HSE gives Al₃Rh₃Ni₂PdZn₃ in Imm2, #44 (remark: doubtful: the cell and its end members may not have kept one structure) a mixing energy relative to AlRhPdZn and AlRhNiZn in the F4̄3m structure of 2.208 meV per atom.